DFT results

tetragonal MgAg3 in I4/mmm; DFT-r2SCAN; width of hyperbolic range 0.00 eV; mean interband ε2 from 800 to 2500 nm 10
olivine-type NaSmGeO4; DFT-r2SCAN; electron mass (along a) 0.43 m_e; electron mass (along c) 0.46 m_e; electron mass (along b) 0.48 m_e
hexagonal Hf4SnSiC2 in P-6m2; DFT-r2SCAN; bulk modulus 159 GPa
orthorhombic Mg5Pd6In in Immm; DFT-r2SCAN; unscreened plasma energy of free electrons 6.64 eV; least unscreened plasma energy over polarisations 6.15 eV; lowest plasmon 12.29 eV; plasmonic quality −ε1/ε2 at 633 nm 1.4; sunlight absorbed by an opaque piece 24 %; daylight through a 10 nm film 48 %
monoclinic AgSn2SbTe4 in P2/m; r2SCAN+rVV10; field gradient Vzz (Ag) 0.32 ×10²¹ V/m²; field gradient's asymmetry (Ag) 0.87; field gradient Vzz (Sb) -1.48 ×10²¹ V/m²; field gradient's asymmetry (Sb) 0.20; quadrupole coupling size (Sb) 19.4 MHz; highest NQR line (Sb) 5.78 MHz
rhombohedral Ba4FeOs2O12 in R-3m; DFT-r2SCAN; magnetisation 0.090 T; spin polarisation at Fermi level -100 %
triclinic PdTeBrCl in P-1; r2SCAN+rVV10; mean Bader basin volume (Pd) 18.3 Å³; mean Bader basin volume (Te) 24.7 Å³; mean Bader basin volume (Br) 29.5 Å³; mean Bader basin volume (Cl) 29.4 Å³
monoclinic Li3Zn2SbO6 in C2/m; r2SCAN shifted to the HSE06 gap; onset of direct absorption at 1 per μm 5.42 eV; calculated onset above band gap 0.86 eV; onset of direct absorption at 10 per μm 5.90 eV; direct absorption at 589 nm 0.00 per μm; efficiency of an ideal solar cell 0.5 μm thick by direct absorption 0.0 %
BaZrAs2 in R3m; r2SCAN+rVV10; interband ε2 (3 eV) 8.9; interband ε2 (5 eV) 10
orthorhombic Ba6Au3F in Cmc2_1; DFT-r2SCAN; states at the Fermi level per eV per atom of its element (Ba 5d) 1.16; states at the Fermi level per eV per atom of its element (Au 5d) 0.044; states at the Fermi level per eV per atom of its element (F 2p) 0.029
hexagonal BaPd2In9 in P6/mmm; DFT-r2SCAN; permittivity at 633 nm (ε1) -20; permittivity at 633 nm (ε2) 24
NaTaTeO6 in P-31c; DFT-r2SCAN; mean Bader charge (Na) 0.91 e; mean Bader charge (Ta) 3.02 e; mean Bader charge (Te) 3.44 e; mean Bader charge (O) -1.23 e
monoclinic Li2Ba2CeO5 in C2/m; r2SCAN shifted to the HSE06 gap; refractive index at 589 nm (at 22° from a) 1.90; refractive index at 589 nm (along b) 2.00; refractive index at 589 nm (at 49° from c) 2.03
triclinic C9H6Br2Cl2N4O2 in P-1; r2SCAN+rVV10 shifted to the HSE06 gap; calculated onset above band gap 0.12 eV; onset of direct absorption at 10 per μm 3.51 eV; direct absorption at 589 nm 3.9 per μm; efficiency of an ideal solar cell 0.5 μm thick by direct absorption 14.6 %
YCoZn11 in C2/m; DFT-r2SCAN; net magnetic moment 0.00 μB per atom
C13H13FN2O3 in P-1; r2SCAN+rVV10; mean Bader charge (C) 0.43 e; mean Bader charge (H) 0.10 e; mean Bader charge (O) -1.18 e; mean Bader charge (N) -1.35 e; mean Bader charge (F) -0.69 e
orthorhombic TlMn2Cl5 in Cmcm; r2SCAN+U+rVV10; energy above hull 36 meV/atom; density 4.22 g/cm³; formation energy with spin-orbit coupling -1.478 eV/atom
monoclinic YCoSi2 in P2_1/m; DFT-r2SCAN; plasma frequency 3.67 eV; rms Fermi velocity 4.81 ×10⁵ m/s; resistivity times mean free path 18.4 ×10⁻¹⁶ Ω m²; lowest plasma frequency 2.76 eV; highest plasma frequency 4.52 eV; resistivity times mean free path along best axis 12.5 ×10⁻¹⁶ Ω m²
orthorhombic LaSbSe in Imm2; r2SCAN+rVV10; formation energy -1.76 eV per atom
cubic GaCr4Te8 in F-43m; r2SCAN with spin–orbit coupling; spin magnetisation 0.37 T
hexagonal TiTaGeC in P6_3mc; DFT-r2SCAN; states at Fermi level with spin-orbit coupling 0.43 per eV per atom
cubic ZrTiTaNb in F-43m; DFT-r2SCAN; mean Bader charge (Zr) 0.77 e; mean Bader charge (Ti) 0.77 e; mean Bader charge (Ta) -0.94 e; mean Bader charge (Nb) -0.60 e
tetragonal Ba2PtAu3Ga4 in P-4m2; DFT-r2SCAN; permittivity at 633 nm (ε1) -13; permittivity at 633 nm (ε2) 19
tetragonal TaBe12 in I4/mmm; DFT-r2SCAN; unscreened plasma energy of free electrons 4.86 eV; least unscreened plasma energy over polarisations 4.39 eV; lowest plasmon 20.03 eV; sunlight absorbed by an opaque piece 44 %; daylight through a 10 nm film 24 %; width of hyperbolic range 0.00 eV
tetragonal MnHf3N4 in I4/mmm; DFT-r2SCAN; nearest neighbours (Hf–N) 2.23 Å; nearest neighbours (Mn–N) 2.24 Å
triclinic Rb4HgP2S8 in P-1; DFT-HSE06; calculated least direct gap 3.19 eV; calculated band gap with spin-orbit coupling 3.16 eV; calculated least direct gap with spin-orbit coupling 3.16 eV
monoclinic Sr2Np2O7 in P2_1/m; r2SCAN+U; mean Bader basin volume (Sr) 16.8 Å³; mean Bader basin volume (Np) 15.6 Å³; mean Bader basin volume (O) 15.2 Å³
monoclinic Ti2V4Fe3C3 in C2/c; DFT-r2SCAN; net magnetic moment 0.44 μB per atom
orthorhombic ZrVB2 in Amm2; DFT-r2SCAN; volume 11.4 Å³ per atom
orthorhombic La5Ir6In11 in Cmmm; DFT-r2SCAN; states at the Fermi level 0.42 per eV per atom
LaVO4 in P21/c; DFT-r2SCAN; bulk over shear modulus 2.48; longitudinal sound speed 5.67 km/s; transverse sound speed 2.90 km/s; mean sound speed 3.25 km/s; Debye temperature 403 K; minimum lattice thermal conductivity 1.1 W/(m K)
monoclinic SrPdAu in C2/m; DFT-r2SCAN; formation energy -0.67 eV per atom